Calculated properties

| crystal | space group | system | theory | remark | result | lab value |
|---|---|---|---|---|---|---|
| wurtzite zinc(II) oxide | - | diffusion of interstitial Pt, charge state +1, unpaired electrons: 1 | HSE | this method missed its lab check | energy barrier for diffusion within the (0 0 1) plane 0.65 eV | - |
| scheelite-type zirconium orthogermanate | - | diffusion of interstitial Zr, ion charge: 4, path: the easiest | r2SCAN on a learned potential's paths | - | migration energy barrier 3.22 eV | - |
| zircon-type ZrSiO4 | I4_1/amd | diffusion of interstitial Hf, charge state +4 | r²SCAN | - | energy barrier for migration along [0 0 1] 1.20 eV; upper bound to the energy barrier for migration in three dimensions 2.17 eV | - |
| zinc-blende indium(III) phosphide | - | diffusion of interstitial Na, charge state +1 | RPA+ on r2SCAN's orbitals | - | migration energy for three-dimensional diffusion 0.90 eV | - |
| wurtzite gallium(III) nitride | P6_3mc | diffusion of interstitial Zr, charge state +4 | r²SCAN | In r2SCAN a form with the displaced host atom further from the guest, or the host further rearranged, lies up to 0.2 eV below the lowest compact form | migration energy barrier Em parallel to the (0 0 1) plane 1.36 eV; upper bound to the energy barrier for migration in three dimensions 2.09 eV | - |
| fcc nickel | Fm-3m | diffusion of Ni-site W via Ni vacancies | r²SCAN | - | migration barrier in all three dimensions 1.41 eV; energy of the highest saddle point for an impurity jump 1.41 eV; activation energy of the diffusion coefficient 2.85 eV; formation energy of a vacancy 1.52 eV; vacancy–solute binding energy (positive values indicate attraction) 0.07 eV | Ni (Fm-3m): activation energy of diffusion 299 kJ/mol (for W) |
| MoS2 | - | Co migration by the interstitial mechanism, bulk 2H, charge +1, unpaired electrons: 2 | r²SCAN | this method missed its lab check | energy barrier for diffusion within the (0 0 1) plane 0.50 eV | - |
| GeO2 | P42/mnm | Ru migration by the interstitial mechanism, rutile, charge +2 | r²SCAN | - | energy barrier for migration along [1 0 0] 2.65 eV; upper bound to the energy barrier for migration in three dimensions 2.76 eV | - |
| SiO2 | - | P migration by the interstitial mechanism, α-quartz, charge -1 | RPA+ on r2SCAN's orbitals | this method missed its lab check | migration energy barrier in the [0 0 1] direction 1.38 eV | - |
| zinc-blende ZnTe | F-43m | diffusion of interstitial Pt, charge state 0 | HSE | - | migration barrier in all three dimensions 0.54 eV | - |
| diamond-cubic carbon | - | diffusion of C-site As via C vacancies, charge state -1 | r²SCAN | r2SCAN's barrier changed by -0.77 eV from the smaller supercell to the larger, so it may not be converged in the cell's size; this method missed its lab check | migration energy for three-dimensional diffusion 8.46 eV | - |
| SiGe | - | B migration by the interstitial mechanism, ordered zinc-blende, charge -1 | HSE | - | migration energy for three-dimensional diffusion 0.81 eV | - |
| Si2BAs | I-42d | diffusion of interstitial As, path: the easiest | HSE06 on a learned potential's paths | - | migration energy barrier 0.74 eV | - |
| YSb3O9 | P2_1/m | Y vacancy (V_{Y}) diffusion, ion charge: 3, path: the easiest | r2SCAN on a learned potential's paths | - | migration energy barrier 3.87 eV | - |
| HfO2 | P21/c | Si migration by the interstitial mechanism, monoclinic, charge +4 | HSE | - | migration energy barrier Em parallel to the (1 0 0) plane 2.54 eV | - |
| YF3 | Pnma | Mo migration by the interstitial mechanism, orthorhombic, charge +2, unpaired electrons: 2 | r²SCAN | - | energy barrier for migration along [0 1 0] 1.90 eV; upper bound to the energy barrier for migration in three dimensions 2.32 eV | - |